Computed values

the gas-phase dissociative ionization e⁻ + TMDSO → CH3SiH(O)CH3 + SiHMe2⁺ + 2 e⁻ (parent molecule: 1,1,3,3-tetramethyldisiloxane) was studied in CCSD(T)//ωB97X-D3(BJ) (remark: not checked against measurements), where its thermochemical onset at 0 K equals 12.60 eV.